learned potential, on a structure that it relaxed and DFT didn't run on Ca2Ni3Si2 (space group Pmma), (001) surface finished: MLIP adsorption energy of H (MLIP-relaxed structure, no DFT relaxation) = -0.74 eV
learned potential, on a structure that it relaxed and DFT didn't run on rhombohedral Ti3WC4 (space group R-3m, #166), (01-18)-oriented surface, slab: large finished: MLIP adsorption energy of H (MLIP-relaxed structure, no DFT relaxation) = -0.23 eV, MLIP adsorption energy of N (MLIP-relaxed structure, no DFT relaxation) = 0.23 eV, hydrogen adsorption energy minus nitrogen adsorption energy from a machine-learning force field (MLFF), on an MLFF-optimised structure not optimised by DFT = -0.46 eV
learned potential, on a structure that it relaxed and DFT didn't run on Fe5Al8 (space group I-43m), (110) surface, slab: large finished: MLIP adsorption energy of H (MLIP-relaxed structure, no DFT relaxation) = -0.36 eV, adsorption energy of CH3 predicted by a machine-learned interatomic potential on its own optimized structure, with no DFT optimization = 0.58 eV, H adsorption energy minus CH3 adsorption energy from a machine-learned potential (geometry optimised with that potential, not DFT) = -0.94 eV
learned potential, on a structure that it relaxed and DFT didn't run on HgSnAs2 (space group P-4m2), (001) surface finished: MLIP adsorption energy of H (MLIP-relaxed structure, no DFT relaxation) = 1.06 eV, adsorption energy of CO predicted by a machine-learned interatomic potential on its own optimized structure, with no DFT optimization = -0.13 eV, H adsorption energy minus CO adsorption energy from a machine-learned potential (geometry optimised with that potential, not DFT) = 1.19 eV
learned potential, on a structure that it relaxed and DFT didn't run on Ta6CN2 (space group P-31m), (0001) surface finished: MLIP adsorption energy of H (MLIP-relaxed structure, no DFT relaxation) = -1.22 eV
learned potential, on a structure that it relaxed and DFT didn't run on tetragonal Fe4Ir (space group I4/m, #87), (100)-oriented surface, slab: large finished: MLIP adsorption energy of H (MLIP-relaxed structure, no DFT relaxation) = -0.58 eV, adsorption energy of CO predicted by a machine-learned interatomic potential on its own optimized structure, with no DFT optimization = -1.68 eV, H adsorption energy minus CO adsorption energy from a machine-learned potential (geometry optimised with that potential, not DFT) = 1.10 eV
learned potential, on a structure that it relaxed and DFT didn't run on rhombohedral CsMo6Te7 (space group R-3, #148), (10-11)-oriented surface, slab: large finished: MLIP adsorption energy of H (MLIP-relaxed structure, no DFT relaxation) = 0.12 eV, adsorption energy of OH predicted by a machine-learned interatomic potential on its own optimized structure, with no DFT optimization = 0.448 eV, H adsorption energy minus OH adsorption energy from a machine-learned potential (geometry optimised with that potential, not DFT) = -0.33 eV
learned potential, on a structure that it relaxed and DFT didn't run on orthorhombic ScIrAl (space group Pnma, #62), (101)-oriented surface, slab: large finished: MLIP adsorption energy of H (MLIP-relaxed structure, no DFT relaxation) = -0.612 eV
learned potential, on a structure that it relaxed and DFT didn't run on rhombohedral PtCu6 (space group R-3, #148), (0001)-oriented surface finished: MLIP adsorption energy of H (MLIP-relaxed structure, no DFT relaxation) = -0.344 eV, adsorption energy of CO predicted by a machine-learned interatomic potential on its own optimized structure, with no DFT optimization = -1.34 eV, H adsorption energy minus CO adsorption energy from a machine-learned potential (geometry optimised with that potential, not DFT) = 1.00 eV
learned potential, on a structure that it relaxed and DFT didn't run on Sc3Ni6Ge2 (space group Im-3m), (110) surface finished: MLIP adsorption energy of H (MLIP-relaxed structure, no DFT relaxation) = -1.19 eV, adsorption energy of CH3 predicted by a machine-learned interatomic potential on its own optimized structure, with no DFT optimization = -0.29 eV, H adsorption energy minus CH3 adsorption energy from a machine-learned potential (geometry optimised with that potential, not DFT) = -0.89 eV
learned potential, on a structure that it relaxed and DFT didn't run on tetragonal TaV2W2Si10 (space group I4/mmm, #139), (110)-oriented surface finished: MLIP adsorption energy of H (MLIP-relaxed structure, no DFT relaxation) = -0.32 eV, MLIP adsorption energy of S (MLIP-relaxed structure, no DFT relaxation) = -2.37 eV, hydrogen adsorption energy minus sulfur adsorption energy from a machine-learning force field (MLFF), on an MLFF-optimised structure not optimised by DFT = 2.06 eV
learned potential, on a structure that it relaxed and DFT didn't run on Y3MnAu5 (space group R-3), (0001) surface, slab: large finished: MLIP adsorption energy of H (MLIP-relaxed structure, no DFT relaxation) = -0.218 eV
learned potential, on a structure that it relaxed and DFT didn't run on LaPd2Te2 (space group Pnma), (010) surface finished: MLIP adsorption energy of H (MLIP-relaxed structure, no DFT relaxation) = 0.10 eV
learned potential, on a structure that it relaxed and DFT didn't run on Ni9O10 (space group P-1), (10-3) surface finished: MLIP adsorption energy of H (MLIP-relaxed structure, no DFT relaxation) = -1.58 eV, adsorption energy of CH3 predicted by a machine-learned interatomic potential on its own optimized structure, with no DFT optimization = -0.11 eV, H adsorption energy minus CH3 adsorption energy from a machine-learned potential (geometry optimised with that potential, not DFT) = -1.47 eV
learned potential, on a structure that it relaxed and DFT didn't run on orthorhombic Mo3MnB4 (space group Pmm2, #25), (111)-oriented surface, slab: large finished: MLIP adsorption energy of H (MLIP-relaxed structure, no DFT relaxation) = -0.478 eV
learned potential, on a structure that it relaxed and DFT didn't run on monoclinic Fe5Ni7 (space group C2/m, #12), (312)-oriented surface, slab: large finished: MLIP adsorption energy of H (MLIP-relaxed structure, no DFT relaxation) = -0.57 eV, adsorption energy of CO predicted by a machine-learned interatomic potential on its own optimized structure, with no DFT optimization = -1.35 eV, H adsorption energy minus CO adsorption energy from a machine-learned potential (geometry optimised with that potential, not DFT) = 0.78 eV
learned potential, on a structure that it relaxed and DFT didn't run on FeNi4Zn3 (space group P4/mmm), (001) surface, slab: large finished: MLIP adsorption energy of H (MLIP-relaxed structure, no DFT relaxation) = -0.358 eV, adsorption energy of CO predicted by a machine-learned interatomic potential on its own optimized structure, with no DFT optimization = -1.25 eV, H adsorption energy minus CO adsorption energy from a machine-learned potential (geometry optimised with that potential, not DFT) = 0.89 eV
learned potential, on a structure that it relaxed and DFT didn't run on B1 hafnium mononitride, (100)-oriented surface finished: MLIP adsorption energy of H (MLIP-relaxed structure, no DFT relaxation) = -0.49 eV, adsorption energy of OH predicted by a machine-learned interatomic potential on its own optimized structure, with no DFT optimization = -1.87 eV, H adsorption energy minus OH adsorption energy from a machine-learned potential (geometry optimised with that potential, not DFT) = 1.38 eV
learned potential, on a structure that it relaxed and DFT didn't run on orthorhombic MnPd3Cu4 (space group Immm, #71), (001)-oriented surface finished: MLIP adsorption energy of H (MLIP-relaxed structure, no DFT relaxation) = -0.45 eV
learned potential, on a structure that it relaxed and DFT didn't run on Heusler Ni2TiGa (space group Fm-3m), (110) surface finished: MLIP adsorption energy of H (MLIP-relaxed structure, no DFT relaxation) = -0.85 eV, MLIP adsorption energy of N (MLIP-relaxed structure, no DFT relaxation) = -1.80 eV, hydrogen adsorption energy minus nitrogen adsorption energy from a machine-learning force field (MLFF), on an MLFF-optimised structure not optimised by DFT = 0.95 eV
learned potential, on a structure that it relaxed and DFT didn't run on monoclinic Y2Co3Ru3B4 (space group P2/m, #10), (001)-oriented surface finished: MLIP adsorption energy of H (MLIP-relaxed structure, no DFT relaxation) = -0.96 eV
learned potential, on a structure that it relaxed and DFT didn't run on rhombohedral Ho2Mn2Co15 (space group R-3m, #166), (10-11)-oriented surface, slab: large finished: MLIP adsorption energy of H (MLIP-relaxed structure, no DFT relaxation) = -0.71 eV, MLIP adsorption energy of S (MLIP-relaxed structure, no DFT relaxation) = -2.968 eV, hydrogen adsorption energy minus sulfur adsorption energy from a machine-learning force field (MLFF), on an MLFF-optimised structure not optimised by DFT = 2.26 eV